First-principles data

In5SnAs3Te in P1 was studied in PBEsol+D3 (remark: doubtful: it includes the strain energy of another functional's geometry), where its E_f equals -0.2 eV/atom.